DFT results

At the r2SCAN + transition-state theory level, O vacancy in low-density a-InGaZnO4 (density 5.24 g/cm³) (simulation cell of 168 atoms, sample ID 2) (remark: a learned potential made the glass; not checked against measurements) shows a log10 of the defect's diffusivity in cm²/s (charge +2, at 100 °C) of -20.8, a log10 of the defect's diffusivity in cm²/s (charge +2, at 200 °C) of -16.9, a log10 of the defect's diffusivity in cm²/s (charge +2, at 300 °C) of -14.3 and a log10 of the defect's diffusivity in cm²/s (charge +2, at 400 °C) of -12.5.